Relaxed structures from a DFT study of Mn on Ga's site at the As core of the perfect 60° dislocation in GaAs (F-43m)

They can include metastable forms and reference structures, such as a clean host or a free molecule. Learned potentials proposed many of the starting structures, and made any amorphous part.

The defect in the dipole's cell (As288Ga287Mn, charge +1, net moment 3 μB), relaxed in r2SCAN:
576
Lattice="18.9511 -19.7375 -0.8986 22.6495 19.7375 0.508 0 0 16.0337" pbc="T T T"
As 24.816 -0.431 -0.218
As 23.007 -3.704 0.022
Ga 18.323 -2.872 0.008
Ga 25.316 -2.867 0.023
Ga 23.176 -6.168 0.149
As 16.082 -3.745 0.096
As 20.668 -16.859 0.193
Ga 23.05 -16.035 0.18
As 23.199 -13.563 0.229
As 25.607 -10.268 0.237
Ga 20.927 -9.45 0.225
As 20.869 -6.988 0.169
As 27.955 -6.909 0.216
Ga 16.26 -6.19 0.228
As 30.336 -3.428 0.195
Ga 16.132 -16.035 0.259
As 16.28 -13.58 0.321
Ga 25.558 -12.76 0.253
Ga 18.583 -12.738 0.261
As 18.623 -10.281 0.268
Ga 27.951 -9.426 0.282
Ga 30.299 -5.983 0.279
Ga 14.067 -9.485 0.381
As 14.006 -7.06 0.386
Ga 11.661 -3.053 0.449
As 11.785 -10.296 0.503
Ga 32.881 -2.735 0.493
As 11.187 -0.685 0.466
Ga 9.466 -6.38 0.61
As 40.468 -0.435 0.64
As 7.157 -7.057 0.715
As 9.473 -3.993 0.74
As 33.512 -0.317 0.731
Ga 35.926 0.444 0.685
As 36.471 2.866 0.83
Ga 5.175 -2.856 0.863
As 5.742 -0.44 1.044
Ga 1.256 0.438 1.002
Ga 32.143 3.963 1.002
Ga 34.447 7.035 0.954
Ga 8.148 0.373 1.086
As 8.834 2.773 1.149
As 29.906 3.103 1.141
As 32.133 6.352 1.054
Ga 27.562 7.068 1.236
Ga 29.812 10.271 1.156
Ga 11.36 3.471 1.292
As 11.318 6.019 1.267
Ga 13.653 6.938 1.339
As 13.659 9.457 1.284
As 27.52 9.489 1.251
Ga 22.974 10.282 1.348
Ga 25.332 13.589 1.331
Ga 25.444 3.741 1.416
As 18.407 6.16 1.417
As 25.312 6.186 1.353
Ga 20.713 6.987 1.408
As 20.67 9.447 1.377
Ga 16.004 10.28 1.353
As 23.029 12.739 1.374
As 16.067 12.767 1.355
Ga 18.429 13.562 1.393
As 25.509 16.042 1.406
Ga 21.011 16.868 1.449
As 16.254 2.847 1.482
As 23.207 2.861 1.512
Ga 18.557 3.696 1.505
As 18.633 16.025 1.45
As 14.454 -0.526 1.606
Ga 16.686 0.403 1.698
Ga 23.612 0.423 1.742
As 21.351 -0.436 1.763
As 28.269 -0.355 1.785
As 19.507 -3.711 2.034
Ga 21.786 -2.877 1.996
As 26.598 -3.651 2.073
Ga 14.935 -2.921 2.094
Ga 28.946 -2.767 2.128
Ga 30.272 0.898 2.071
As 17.214 -16.881 2.248
Ga 19.55 -16.023 2.206
Ga 22.044 -12.736 2.234
As 22.092 -10.267 2.231
Ga 24.421 -9.448 2.23
As 17.414 -7.008 2.233
As 24.384 -6.972 2.17
Ga 19.693 -6.168 2.166
Ga 26.711 -6.13 2.195
As 19.714 -13.563 2.257
Ga 15.186 -12.732 2.34
As 29.118 -10.307 2.304
Ga 17.483 -9.457 2.277
As 31.476 -6.879 2.313
As 15.2 -10.296 2.371
Ga 12.875 -6.287 2.418
As 12.765 -3.877 2.421
Ga 10.637 -9.533 2.528
Ga 33.856 -6.117 2.454
As 34.021 -3.633 2.502
As 10.613 -7.133 2.584
Ga 36.461 -2.86 2.56
Ga 6.069 -6.216 2.743
As 36.992 -0.431 2.673
Ga 39.379 0.421 2.653
As 6.156 -3.783 2.842
Ga 8.455 -3.101 2.78
Ga 32.581 0.726 2.78
Ga 35.472 3.782 2.854
As 35.546 6.204 2.934
As 2.286 -0.415 3.024
Ga 4.659 0.445 3.039
As 33.179 3.082 2.974
As 9.051 -0.734 3.09
As 5.213 2.87 3.098
Ga 7.653 3.639 3.142
Ga 30.997 7.106 3.081
As 30.963 9.507 3.136
Ga 28.762 3.896 3.162
As 7.761 6.126 3.169
As 28.718 6.304 3.222
Ga 10.138 6.903 3.247
As 12.669 2.721 3.339
As 24.111 9.455 3.344
Ga 12.487 10.329 3.266
Ga 26.392 10.3 3.272
As 26.422 12.737 3.318
As 26.596 2.912 3.427
Ga 14.992 3.65 3.443
As 14.878 6.133 3.367
As 21.881 6.161 3.417
Ga 17.207 6.974 3.406
Ga 24.161 7.006 3.362
As 17.179 9.45 3.366
Ga 19.509 10.267 3.381
As 19.572 12.732 3.395
Ga 21.901 13.566 3.386
As 22.1 16.024 3.449
Ga 24.434 16.89 3.422
Ga 13.162 0.266 3.494
As 19.763 2.863 3.534
Ga 22.039 3.706 3.501
As 17.896 -0.438 3.746
Ga 20.158 0.418 3.733
Ga 27.035 0.496 3.736
As 24.811 -0.43 3.793
As 23.004 -3.704 4.033
Ga 18.336 -2.874 4.023
Ga 25.313 -2.867 4.033
As 16.098 -3.747 4.114
As 20.651 -16.857 4.209
Ga 23.026 -16.02 4.204
As 23.191 -13.554 4.243
As 25.605 -10.267 4.247
Ga 20.926 -9.452 4.235
As 20.866 -6.988 4.18
As 27.956 -6.913 4.223
Ga 16.266 -6.191 4.241
Ga 23.174 -6.169 4.159
As 30.337 -3.429 4.202
Ga 16.136 -16.036 4.269
As 16.281 -13.58 4.332
Ga 25.552 -12.756 4.266
Ga 18.584 -12.74 4.272
As 18.621 -10.281 4.279
Ga 27.951 -9.432 4.289
Ga 30.299 -5.985 4.286
Ga 14.072 -9.491 4.394
As 14.016 -7.07 4.404
Ga 11.642 -3.041 4.43
As 11.131 -0.667 4.396
As 11.79 -10.304 4.505
Ga 32.885 -2.736 4.501
Ga 9.469 -6.391 4.613
As 7.157 -7.064 4.719
As 9.467 -4.007 4.734
As 40.435 -0.435 4.657
As 33.52 -0.318 4.738
Ga 35.936 0.443 4.693
As 36.473 2.867 4.839
Ga 5.16 -2.86 4.863
Ga 8.108 0.345 5.042
Ga 1.202 0.446 5.031
Ga 32.143 3.962 5.009
Ga 34.449 7.029 4.959
As 5.698 -0.441 5.052
As 29.906 3.102 5.148
As 32.134 6.35 5.061
As 8.818 2.749 5.151
Ga 27.562 7.066 5.245
Ga 29.812 10.265 5.163
Ga 11.349 3.464 5.295
As 11.313 6.011 5.274
Ga 13.65 6.932 5.346
As 13.655 9.452 5.291
As 27.519 9.486 5.259
Ga 25.327 13.584 5.337
Ga 25.444 3.74 5.425
As 18.403 6.157 5.424
As 25.311 6.184 5.362
Ga 20.711 6.984 5.416
As 20.667 9.445 5.385
Ga 16.001 10.276 5.361
Ga 22.971 10.28 5.356
As 23.024 12.736 5.381
As 16.063 12.764 5.364
Ga 18.424 13.559 5.402
As 25.497 16.037 5.412
As 16.25 2.845 5.49
As 23.206 2.86 5.521
Ga 18.555 3.693 5.513
As 18.624 16.023 5.46
Ga 20.997 16.865 5.462
As 14.438 -0.529 5.61
Ga 16.674 0.4 5.701
As 21.348 -0.436 5.783
As 28.27 -0.356 5.791
Ga 23.609 0.422 5.757
Ga 21.786 -2.877 6.01
As 19.507 -3.71 6.053
As 26.598 -3.652 6.08
Ga 14.929 -2.92 6.098
Ga 28.947 -2.768 6.135
Ga 30.275 0.895 6.071
Ga 19.548 -16.022 6.227
As 22.093 -10.268 6.243
Ga 24.422 -9.451 6.243
As 24.385 -6.974 6.179
Ga 19.692 -6.167 6.179
Ga 26.712 -6.132 6.203
As 17.212 -16.881 6.263
As 19.714 -13.563 6.271
Ga 22.044 -12.735 6.253
As 29.117 -10.312 6.313
Ga 17.481 -9.454 6.29
As 17.411 -7.003 6.251
As 31.476 -6.881 6.321
Ga 15.185 -12.73 6.353
As 15.198 -10.294 6.389
Ga 12.869 -6.277 6.42
As 12.75 -3.861 6.411
Ga 10.642 -9.551 6.53
Ga 33.855 -6.118 6.464
As 34.02 -3.634 6.513
As 10.62 -7.156 6.578
Ga 36.459 -2.861 6.574
Ga 6.065 -6.227 6.744
As 36.987 -0.432 6.69
Ga 39.373 0.422 6.68
As 6.141 -3.794 6.838
Ga 8.438 -3.123 6.766
Ga 32.582 0.726 6.784
Ga 35.471 3.785 6.864
As 35.544 6.207 6.946
As 9.009 -0.747 7.045
As 2.261 -0.416 7.033
Ga 4.623 0.444 7.044
As 33.179 3.082 6.982
As 5.202 2.866 7.107
Ga 7.643 3.63 7.146
Ga 30.997 7.101 7.088
As 30.964 9.501 7.142
Ga 28.763 3.893 7.17
As 7.758 6.119 7.177
As 28.718 6.3 7.23
As 12.663 2.721 7.344
Ga 10.136 6.898 7.256
Ga 12.486 10.326 7.275
Ga 26.389 10.295 7.278
As 26.417 12.731 7.324
As 26.596 2.91 7.435
As 14.876 6.132 7.375
As 21.879 6.158 7.424
Ga 17.206 6.972 7.415
Ga 24.158 7.002 7.37
As 17.177 9.448 7.374
As 24.108 9.451 7.352
Ga 19.507 10.265 7.389
As 19.569 12.73 7.403
Ga 21.897 13.564 7.395
Ga 24.424 16.887 7.43
Ga 13.149 0.268 7.497
As 19.759 2.861 7.543
Ga 14.987 3.65 7.451
Ga 22.036 3.703 7.51
As 22.093 16.022 7.457
Ga 20.136 0.415 7.748
Ga 27.04 0.496 7.744
As 17.863 -0.437 7.765
As 24.816 -0.432 7.801
As 23.008 -3.705 8.042
Ga 18.32 -2.871 8.035
Ga 25.317 -2.868 8.041
As 16.074 -3.733 8.133
As 20.66 -16.859 8.225
Ga 23.041 -16.033 8.232
Ga 20.927 -9.451 8.245
As 20.869 -6.988 8.189
As 27.956 -6.913 8.23
Ga 23.177 -6.169 8.168
As 30.336 -3.43 8.21
Ga 16.132 -16.036 8.281
As 16.28 -13.581 8.342
As 23.196 -13.563 8.258
Ga 25.558 -12.769 8.283
Ga 18.583 -12.739 8.283
As 18.622 -10.281 8.287
As 25.608 -10.275 8.257
Ga 27.951 -9.432 8.297
Ga 16.254 -6.181 8.255
Ga 30.299 -5.985 8.294
As 11.089 -0.662 8.348
Ga 14.064 -9.476 8.407
As 13.998 -7.048 8.42
Ga 11.627 -3.032 8.424
As 11.784 -10.296 8.522
Ga 32.882 -2.736 8.51
Ga 9.473 -6.433 8.602
As 7.153 -7.075 8.721
As 9.475 -4.057 8.694
As 40.45 -0.436 8.677
As 33.513 -0.317 8.748
Ga 35.927 0.444 8.705
As 36.47 2.868 8.849
Ga 5.154 -2.874 8.862
As 5.662 -0.446 9.049
Ga 8.031 0.37 8.96
Ga 32.143 3.963 9.019
Ga 34.448 7.035 8.972
Ga 1.227 0.442 9.065
As 32.134 6.352 9.071
As 8.807 2.743 9.16
As 29.907 3.103 9.157
Ga 29.809 10.256 9.167
Ga 11.343 3.459 9.299
As 11.31 6.009 9.285
Ga 27.56 7.061 9.252
As 13.656 9.451 9.3
As 27.516 9.48 9.265
Ga 25.323 13.582 9.343
Ga 25.443 3.738 9.433
As 18.402 6.155 9.432
As 25.31 6.181 9.369
Ga 13.649 6.931 9.356
Ga 20.709 6.982 9.424
As 20.666 9.443 9.393
Ga 16.002 10.276 9.37
Ga 22.97 10.277 9.363
As 23.022 12.734 9.389
As 16.065 12.764 9.373
Ga 18.426 13.559 9.412
As 25.491 16.035 9.419
As 16.243 2.846 9.499
As 23.206 2.859 9.529
Ga 18.551 3.69 9.522
As 18.628 16.023 9.472
Ga 21.004 16.866 9.478
As 14.354 -0.51 9.665
Ga 16.623 0.397 9.722
As 21.351 -0.438 9.784
As 28.271 -0.356 9.8
Ga 23.611 0.421 9.761
Ga 21.786 -2.879 10.016
As 19.507 -3.711 10.056
As 26.6 -3.652 10.089
Ga 14.901 -2.904 10.121
Ga 28.948 -2.768 10.144
Ga 30.273 0.898 10.084
Ga 19.548 -16.022 10.237
Ga 24.423 -9.45 10.249
As 24.386 -6.973 10.187
Ga 19.693 -6.167 10.185
Ga 26.714 -6.132 10.211
As 17.212 -16.881 10.271
As 19.715 -13.562 10.278
Ga 22.045 -12.734 10.261
As 22.094 -10.267 10.25
As 29.119 -10.305 10.32
Ga 17.481 -9.455 10.296
As 17.412 -7.006 10.253
As 31.477 -6.877 10.329
Ga 15.184 -12.73 10.359
As 15.198 -10.294 10.391
Ga 12.846 -6.252 10.439
As 12.711 -3.824 10.438
Ga 10.636 -9.535 10.549
Ga 33.857 -6.116 10.472
As 34.02 -3.632 10.521
As 10.6 -7.134 10.605
Ga 36.46 -2.859 10.582
Ga 6.056 -6.245 10.746
Ga 8.435 -3.238 10.725
As 36.986 -0.43 10.698
Ga 39.371 0.422 10.689
As 6.125 -3.819 10.837
Ga 32.58 0.728 10.796
As 8.995 -0.87 10.854
Ga 35.47 3.785 10.873
As 33.178 3.083 10.992
As 35.543 6.208 10.955
As 2.315 -0.418 11.06
Ga 4.715 0.414 11.117
As 5.235 2.852 11.131
Ga 30.997 7.106 11.098
Ga 7.69 3.602 11.206
Ga 28.763 3.896 11.179
As 7.771 6.105 11.192
As 28.717 6.303 11.239
As 30.96 9.507 11.154
Ga 10.139 6.907 11.269
Ga 12.489 10.331 11.283
Ga 26.386 10.287 11.285
As 26.411 12.721 11.329
As 12.648 2.773 11.38
As 26.596 2.911 11.443
As 14.878 6.139 11.386
As 21.878 6.157 11.433
Ga 17.209 6.975 11.423
Ga 24.157 7 11.378
As 24.105 9.448 11.36
As 17.181 9.451 11.383
Ga 19.51 10.267 11.398
As 19.575 12.732 11.413
Ga 21.904 13.566 11.406
Ga 24.444 16.892 11.449
Ga 14.994 3.658 11.463
Ga 22.036 3.703 11.517
As 22.108 16.024 11.47
Ga 13.096 0.343 11.588
As 19.759 2.861 11.551
Ga 20.143 0.415 11.745
As 17.876 -0.44 11.755
As 24.816 -0.431 11.807
Ga 27.039 0.497 11.752
As 23.008 -3.705 12.048
Ga 18.323 -2.873 12.037
Ga 25.316 -2.867 12.049
As 16.082 -3.744 12.125
As 20.662 -16.859 12.229
Ga 23.044 -16.028 12.228
As 20.869 -6.988 12.196
As 27.957 -6.912 12.24
Ga 23.177 -6.169 12.174
As 30.337 -3.428 12.219
Ga 16.132 -16.035 12.287
As 16.28 -13.58 12.348
As 23.198 -13.559 12.262
Ga 25.561 -12.762 12.284
Ga 18.583 -12.738 12.289
As 18.622 -10.281 12.294
As 25.609 -10.27 12.262
Ga 20.927 -9.45 12.251
Ga 27.953 -9.429 12.305
Ga 16.257 -6.19 12.256
Ga 30.3 -5.984 12.303
As 10.927 -0.68 12.29
Ga 14.065 -9.481 12.408
As 14.001 -7.055 12.414
As 11.783 -10.296 12.531
Ga 11.561 -3.061 12.473
Ga 32.882 -2.735 12.519
Ga 9.452 -6.402 12.638
As 7.142 -7.067 12.738
As 40.452 -0.434 12.681
Ga 35.927 0.445 12.713
As 9.401 -4.014 12.763
As 33.513 -0.317 12.757
Ga 5.199 -2.838 12.873
As 36.47 2.868 12.857
As 5.957 -0.488 13.016
Mn 8.532 0.2 13.001
Ga 32.142 3.964 13.028
Ga 34.446 7.035 12.98
Ga 1.23 0.438 13.063
As 32.132 6.353 13.08
As 8.918 2.718 13.19
As 29.906 3.104 13.166
Ga 29.806 10.262 13.181
Ga 11.327 3.539 13.334
As 11.335 6.061 13.299
Ga 27.56 7.064 13.262
As 13.665 9.47 13.309
As 27.515 9.484 13.276
Ga 25.444 3.739 13.441
As 18.404 6.158 13.442
As 25.31 6.183 13.378
Ga 13.664 6.957 13.368
Ga 20.711 6.985 13.433
As 20.67 9.446 13.402
Ga 16.009 10.287 13.379
Ga 22.974 10.281 13.373
As 23.033 12.738 13.398
As 16.069 12.771 13.381
Ga 18.43 13.564 13.42
Ga 25.338 13.587 13.353
As 25.532 16.039 13.426
As 16.247 2.848 13.509
As 23.206 2.86 13.537
Ga 18.554 3.694 13.53
As 18.632 16.026 13.479
Ga 21.008 16.868 13.484
As 14.4 -0.523 13.63
Ga 16.651 0.401 13.705
As 21.351 -0.437 13.788
As 28.27 -0.355 13.809
Ga 23.612 0.422 13.768
Ga 21.786 -2.878 14.022
As 19.507 -3.711 14.061
As 26.6 -3.651 14.097
Ga 14.91 -2.925 14.106
Ga 30.273 0.899 14.092
Ga 19.549 -16.021 14.237
As 24.386 -6.972 14.194
Ga 19.693 -6.168 14.191
Ga 26.713 -6.131 14.219
Ga 28.948 -2.767 14.153
As 17.212 -16.881 14.277
As 19.715 -13.561 14.284
Ga 22.045 -12.733 14.264
As 22.094 -10.266 14.257
As 29.12 -10.297 14.333
Ga 17.481 -9.457 14.302
Ga 24.423 -9.449 14.256
As 17.413 -7.008 14.258
As 31.478 -6.874 14.339
Ga 15.184 -12.73 14.365
As 15.198 -10.294 14.396
Ga 12.857 -6.272 14.434
As 12.728 -3.851 14.432
Ga 33.857 -6.114 14.481
As 34.021 -3.631 14.529
Ga 10.635 -9.534 14.557
As 10.604 -7.133 14.614
Ga 36.46 -2.859 14.589
As 36.986 -0.43 14.705
Ga 39.372 0.422 14.692
Ga 6.074 -6.207 14.77
Ga 8.458 -3.067 14.823
Ga 32.579 0.728 14.804
As 6.163 -3.771 14.868
Ga 35.469 3.785 14.881
As 2.363 -0.42 15.028
Ga 4.793 0.409 14.998
As 33.177 3.083 15
As 35.543 6.208 14.962
As 5.254 2.856 15.109
Ga 7.699 3.627 15.132
Ga 30.997 7.106 15.108
As 9.144 -0.71 15.189
Ga 28.763 3.896 15.189
As 7.772 6.122 15.193
As 28.718 6.304 15.248
As 30.961 9.508 15.163
Ga 10.141 6.919 15.277
Ga 12.49 10.335 15.293
Ga 26.394 10.303 15.297
As 26.427 12.741 15.344
As 12.665 2.735 15.36
As 14.882 6.138 15.394
As 21.881 6.161 15.442
Ga 17.21 6.977 15.433
Ga 24.161 7.006 15.387
As 17.183 9.453 15.392
As 24.112 9.456 15.37
Ga 19.512 10.269 15.406
As 19.578 12.735 15.42
Ga 21.908 13.568 15.411
Ga 24.458 16.895 15.44
Ga 13.159 0.277 15.546
As 26.596 2.912 15.452
Ga 14.986 3.653 15.473
Ga 22.038 3.706 15.526
As 22.118 16.026 15.472
As 19.762 2.862 15.559
Ga 20.146 0.416 15.75
As 17.877 -0.437 15.759
Ga 27.039 0.497 15.76
